Computed values

Compound	Space group	System	observed	Theory	Remark	Result
Heusler TiFe2Ga	-	-	-	DFT-PBEsol	-	density of states N(E) averaged over approximately EF ± 0.2 eV 0.879 states/eV per atom; avg. Fermi velocity vF 1.971 10⁵ m/s; spin polarization near EF -79.13 %; maximum spin magnetic moment on a single atom 0.571 μ_B
Mg8Ag2In	No. 44	Sn_In defect, 1 in every 4 substituted	-	optB88-vdW	doubtful: it includes the strain energy of another functional's geometry	energy of substitution -0.19 eV
Ru2ZnAl3	P4/mmm	(101) surface, 11.7 Å film	-	TM	-	density of states N(E) averaged over approximately EF ± 0.2 eV 0.320 states/eV per atom
zinc-blende Si0.5Ge0.5	No. 216	vanadium dopant on a silicon site, 1 in every 27 substituted	Si0.5Ge0.5 (alloy, amorphous): optical gap 1.43 eV (film, hydrogenated a-Si,Ge:H, about 50 at.% Ge, magnetron sputtered, Tauc plot)	DFT-HSE06	-	computed widest DOS gap near the Fermi level EF 0.889 eV
magnesium iodide	No. 156	nanosheet, 2 ML	-	PBEsol+D3(BJ)	-	electron band mass 0.73 mₑ
KFeCr2O8	No. 12	Vac_Cr⁰ defect, periodic cell with 36 atoms	-	r2SCANh	not the ground state	computed widest DOS gap near the Fermi level EF 1.964 eV; computed energy gap between occupied and unoccupied states 1.964 eV; net spin magnetisation per cell 15 μ_B; maximum spin magnetic moment on a single atom 4.093 μ_B
Zn2Ga	No. 139	In_Ga defect, 1 in every 9 substituted	-	SevenNet-l3i5 (machine-learned potential)	-	energy of substitution 0.23 eV
Cs2PdH4	No. 139	-	-	HISS	-	computed band-gap energy 4.13 eV
Ba2LaTaO6	No. 148	Sc_Ba defect, 1 in every 8 substituted	-	DFT-r2SCAN	-	net spin magnetisation per cell 1 μ_B; maximum spin magnetic moment on a single atom 0.323 μ_B
KMnSbI6(11-20)	No. 149	3.8 Å thick film	-	DFT-PBEsol	doubtful: a label or description may not fit the structure that was computed	surface formation energy 0.13 J/m²
ordered In0.2Ga0.8P0.2As0.8(1 0 0)	No. 44	8.1 Å thick film	-	PBEsol+D3(BJ)	doubtful: it includes the strain energy of another functional's geometry	surface formation energy 0.95 J/m²
Ti4Ga5Sn(1 1 0)	No. 83	13.4 Å thick film	-	MACE-MPA-0 (machine-learned potential)	-	surface formation energy 1.71 J/m²